1. chrysoberyl-type beryllium chromite, temperature: 600: r2SCAN+U (remark: without scattering by spins) lattice thermal conductivity in its best direction at 600 K by the Boltzmann equation in r2SCAN+U 21.88 W/(m K), mean lattice thermal conductivity with one isotope of each element at 600 K by the Boltzmann equation in r2SCAN+U 19.59 W/(m K), lattice thermal conductivity along a at 600 K by the Boltzmann equation in r2SCAN+U 16.50 W/(m K), lattice thermal conductivity along b at 600 K by the Boltzmann equation in r2SCAN+U 19.91 W/(m K), lattice thermal conductivity along c at 600 K by the Boltzmann equation in r2SCAN+U 21.88 W/(m K)